Q: What does B2GP-PLYP-D3(BJ)//ωB97X-D3(BJ) give for the gas-phase dissociative ionization e⁻ + Hf(MeCp)(NMe2) → Hf(MeCp) + NMe2⁺ + 2 e⁻ (remark: not checked against measurements; a ground state's spin is unsure; spin-contaminated; the ion is taken intact, though it has a lower isomer)?
A: The thermochemical threshold at 0 K is 12.78 eV.

Q: What does ωB97M-V//ωB97X-D3(BJ) give for the gas-phase ion-pair formation e⁻ + HNMe2 → NHMe⁺ (rearranged) + CH3⁻ + e⁻ (parent molecule: dimethylamine) (remark: not checked against measurements)?
A: The thermochemical threshold at 0 K is 9.32 eV.

Q: What does B2GP-PLYP-D3(BJ)//ωB97X-D3(BJ) give for CHFCN⁺ formation from gas-phase CHF2CN (e⁻ + CHF2CN → CHFCN⁺ + F + 2e⁻) (parent molecule: difluoroacetonitrile) (remark: this method's mean absolute error is over its lab check's limit)?
A: The thermochemical threshold at 0 K is 14.27 eV.

Q: What does B2GP-PLYP-D3(BJ)//ωB97X-D3(BJ) give for electron-impact dissociative attachment of SiFClBr2 gas forming SiClBr2 and F⁻ (remark: not checked against measurements)?
A: The thermochemical threshold at 0 K is 3.03 eV.

Q: What does PBE0-D3(BJ)//ωB97X-D3(BJ) give for the gas-phase ion-pair formation e⁻ + Mg(vinyl)Cl → MgCl⁻ + C2H3⁺ + e⁻ (remark: not checked against measurements)?
A: The thermochemical threshold at 0 K is 10.06 eV.

Q: What does B2GP-PLYP-D3(BJ)//ωB97X-D3(BJ) give for the gas-phase dissociative ionization e⁻ + RuCpMe → RuMe + Cp⁺ + 2 e⁻ (remark: not checked against measurements)?
A: The thermochemical threshold at 0 K is 12.36 eV.

Q: What does ωB97M-V//ωB97X-D3(BJ) give for the gas-phase dissociative electron attachment e⁻ + ZrCp(OH) → Zr(OH)⁻ + Cp (remark: not checked against measurements)?
A: The thermochemical threshold at 0 K is 4.04 eV.

Task: estimate the PBE0-D3(BJ)//ωB97X-D3(BJ) result for the gas-phase dissociative electron attachment e⁻ + MoCl3(NEt2) → MoCl3⁻ + NEt2 (remark: not checked against measurements).
Answer: thermochemical threshold at 0 K 0.46 eV

Task: estimate the r2SCAN-D4//ωB97X-D3(BJ) result for the gas-phase dissociative electron attachment e⁻ + InMe2(O2CH) → InMe(O2CH) + CH3⁻ (remark: not checked against measurements).
Answer: thermochemical threshold at 0 K 2.62 eV

Q: What does CCSD(T)//ωB97X-D3(BJ) give for the electron-induced cleavage of a free HOCH2CH2OH molecule into neutral CH2CH2OH, the OH⁺ fragment ion and 2 outgoing electrons (parent molecule: ethylene glycol)?
A: The thermochemical threshold at 0 K is 16.97 eV.

Q: What does CCSD(T)//ωB97X-D3(BJ) give for PF2⁺ formation from gas-phase PF2Br (e⁻ + PF2Br → PF2⁺ + Br + 2e⁻) (remark: not checked against measurements)?
A: The thermochemical threshold at 0 K is 11.75 eV.

Task: estimate the r2SCAN-D4//ωB97X-D3(BJ) result for the gas-phase dissociative electron attachment e⁻ + Mg(OH)(OEt) → Mg(OH)⁻ + OEt (remark: not checked against measurements; a structure keeps a stray imaginary mode).
Answer: thermochemical threshold at 0 K 2.74 eV

Q: What does ωB97M-V//ωB97X-D3(BJ) give for I⁻ formation from gas-phase SnI by electron attachment with loss of atomic Sn (remark: not checked against measurements; an atom's spin-orbit lowering may be too small)?
A: The thermochemical threshold at 0 K is -0.26 eV.

Q: What does PBE0-D3(BJ)//ωB97X-D3(BJ) give for the gas-phase ion-pair formation e⁻ + Mo(CO)(NO) → Mo(CO)⁺ + NO⁻ + e⁻ (remark: not checked against measurements; a ground state's spin is unsure)?
A: The thermochemical threshold at 0 K is 9.15 eV.

Task: estimate the ωB97M-V//ωB97X-D3(BJ) result for the gas-phase dissociative ionization e⁻ + WCl5(OEt) → WCl5⁺ + OEt + 2 e⁻ (remark: not checked against measurements; a structure keeps a stray imaginary mode).
Answer: thermochemical threshold at 0 K 11.41 eV

Task: estimate the ωB97M-V//ωB97X-D3(BJ) result for the gas-phase dissociative ionization e⁻ + Mo(NtBu)2(OH) → Mo(NtBu)2⁺ + OH + 2 e⁻ (remark: not checked against measurements).
Answer: thermochemical threshold at 0 K 11.08 eV

Task: estimate the ωB97M-V//ωB97X-D3(BJ) result for the gas-phase dissociative ionization e⁻ + AsH2(OSiMe3) → AsH(OSiMe3) + H⁺ + 2 e⁻ (remark: not checked against measurements).
Answer: thermochemical threshold at 0 K 16.35 eV

Task: estimate the r2SCAN-D4//ωB97X-D3(BJ) result for the gas-phase dissociative ionization e⁻ + GeCl(OMe) → Ge(OMe)⁺ + Cl + 2 e⁻ (remark: not checked against measurements).
Answer: thermochemical threshold at 0 K 10.90 eV

Task: estimate the ωB97M-V//ωB97X-D3(BJ) result for the gas-phase dissociative ionization e⁻ + MeOCH2CH2OMe → CH3OCH2CH2OCH2 + H⁺ + 2 e⁻ (parent molecule: 1,2-dimethoxyethane).
Answer: thermochemical threshold at 0 K 17.51 eV

Q: What does ωB97M-V//ωB97X-D3(BJ) give for the gas-phase ion-pair formation e⁻ + IrCp(CO)(N2) → IrCp(N2)⁻ + CO⁺ + e⁻ (remark: not checked against measurements)?
A: The thermochemical threshold at 0 K is 15.74 eV.

Task: estimate the r2SCAN-D4//ωB97X-D3(BJ) result for electron-impact dissociative attachment of GeF3Cl gas forming GeF3 and Cl⁻ (remark: not checked against measurements).
Answer: thermochemical threshold at 0 K 0.35 eV

Task: estimate the r2SCAN-D4//ωB97X-D3(BJ) result for the DEA reaction of an isolated Mo(NH2) molecule yielding Mo⁻ and neutral NH2 (remark: not checked against measurements; a structure keeps a stray imaginary mode).
Answer: thermochemical threshold at 0 K 2.27 eV

Task: estimate the PBE0-D3(BJ)//ωB97X-D3(BJ) result for the gas-phase dissociative electron attachment e⁻ + RuCpMe(CO) → RuCp(CO) + CH3⁻ (remark: not checked against measurements).
Answer: thermochemical threshold at 0 K 2.52 eV

Q: What does r2SCAN-D4//ωB97X-D3(BJ) give for the gas-phase dissociative ionization e⁻ + Si(NEt2)(OMe)3 → Si(OMe)3⁺ + NEt2 + 2 e⁻ (remark: not checked against measurements)?
A: The thermochemical threshold at 0 K is 10.17 eV.

Task: estimate the PBE0-D3(BJ)//ωB97X-D3(BJ) result for the gas-phase dissociative ionization e⁻ + BCl(OEt) → B(OEt) + Cl⁺ + 2 e⁻ (remark: not checked against measurements).
Answer: thermochemical threshold at 0 K 16.39 eV

Task: estimate the PBE0-D3(BJ)//ωB97X-D3(BJ) result for the gas-phase dissociative electron attachment e⁻ + AlMe2(NH3) → AlMe2⁻ + NH3 (remark: not checked against measurements).
Answer: thermochemical threshold at 0 K 0.09 eV

Task: estimate the r2SCAN-D4//ωB97X-D3(BJ) result for gas-phase negative ion formation via e⁻ + HfOF2 → HfOF⁻ + F (remark: not checked against measurements).
Answer: thermochemical threshold at 0 K 4.72 eV

Q: What does PBE0-D3(BJ)//ωB97X-D3(BJ) give for the gas-phase dissociative electron attachment e⁻ + V(OMe)4 → V(OMe)3⁻ + OCH3 (remark: not checked against measurements)?
A: The thermochemical threshold at 0 K is 2.60 eV.

Q: What does B2GP-PLYP-D3(BJ)//ωB97X-D3(BJ) give for the electron-induced heterolysis GeF(OH)2 → GeF(OH)⁺ + OH⁻ in the gas phase (remark: not checked against measurements)?
A: The thermochemical threshold at 0 K is 10.80 eV.

Q: What does r2SCAN-D4//ωB97X-D3(BJ) give for the electron-induced cleavage of a free SbH2(NCO) molecule into neutral SbH2, the NCO⁺ fragment ion and 2 outgoing electrons (remark: not checked against measurements)?
A: The thermochemical threshold at 0 K is 14.78 eV.

Q: What does PBE0-D3(BJ)//ωB97X-D3(BJ) give for Bi⁻ production from gas-phase BiH by electron attachment with H atom loss (remark: not checked against measurements)?
A: The thermochemical threshold at 0 K is 1.06 eV.

Q: What does B2GP-PLYP-D3(BJ)//ωB97X-D3(BJ) give for the gas-phase dissociative ionization e⁻ + InEt2Cl → InEt2⁺ + Cl + 2 e⁻ (remark: not checked against measurements)?
A: The thermochemical threshold at 0 K is 9.94 eV.